DFT results

Ag2HgS2Se2Sn (C2, monoclinic) by PET-OMat-S (machine-learned potential) -> bulk elastic modulus 45 GPa
Ag2Li7 (P-31m, trigonal) by DFT-HSE06 -> bulk elastic modulus 23 GPa